Calculated properties

[DFT-r2SCAN] KRb2P (Fm-3m, #225): shear modulus (Hill average) = 5.57 GPa, Young's modulus (Hill average) = 14.96 GPa, elastic constant C11 = 16.89 GPa, elastic constant C12 = 15.42 GPa, elastic constant C44 = 15.22 GPa
[DFT-PBEsol] SrMgNI (P-3m1, #164): shear modulus (Hill average) = 28.11 GPa, Young's modulus (Hill average) = 72.33 GPa, elastic constant C11 = 107.4 GPa, elastic constant C12 = 42.52 GPa, elastic constant C13 = 25.34 GPa